Calculated properties

- Sn7RuO16 (space group C2): r2SCANh (remark: the magnetic order is undecided) magnetization M 0.08 μB per atom
- CaMnF<sub>6</sub> (space group R-3), neutral Mn-site vacancy: r2SCAN+U change in net magnetic moment per vacancy -3 μ_B
- Hf<sub>3</sub>PdN(001) (space group Cmcm): r2SCAN surface energy σ 2.23 J/m²
- spinel CuAl<sub>5</sub>S<sub>8</sub>: r2SCAN modulus of rigidity 51 GPa, Young's modulus 130 GPa
- Sb<sub>6</sub>O<sub>8</sub>Se (space group R-3): the study of doping limits (r2SCAN, against HSE06's band edges) Fermi-level limit for hole doping, measured upward from the top of the valence band 1.15 eV
- Gd<sub>2</sub>ZrO<sub>5</sub> (space group P2<sub>1</sub>/c): HSE06 calculated direct band gap 5.53 eV, calculated band gap with SOC 5.53 eV, calculated density 7.30 g/cc, decomposition energy (negative if stable) 39 meV/atom
- LaPd<sub>2</sub>As (space group Pnma): r2SCAN enthalpy of formation -1.01 eV atom⁻¹
- Mg<sub>3</sub>TeO<sub>6</sub> (space group R-3): r2SCAN enthalpy of formation -2.37 eV atom⁻¹
- Sc<sub>3</sub>MgC(111) (space group Pm-3m): LDA surface energy σ 1.69 J/m²
- Y2Zn3 (space group Cmcm): r2SCAN+rVV10, for its lowest face surface energy γ 1.06 J/m², workfunction ϕ 3.01 eV
- NiAs-type TiAs (space group P63/mmc), (10-11) surface: r2SCAN surface energy σ 1.52 J/m²
- Zr<sub>2</sub>Zn<sub>3</sub>Al (space group R-3m): r2SCAN magnetization M 0.00 μB per atom
- Zn7P10 (space group Fdd2): r2SCAN+rVV10 magnetization M 0.00 μB per atom
- Ag<sub>2</sub>PbGeS<sub>4</sub> (space group Ama2): r2SCAN calculated density 5.68 g/cc, decomposition energy (negative if stable) -1 meV/atom, cohesive energy per atom 3.44 eV atom⁻¹
- Bi<sub>7</sub>AuAs<sub>8</sub>S<sub>24</sub> (space group P1): r2SCAN+rVV10 modulus of rigidity 17 GPa, Young's modulus 45 GPa
- scheelite-type SrWO<sub>4</sub>(112): r2SCAN+rVV10 surface energy σ 0.79 J/m²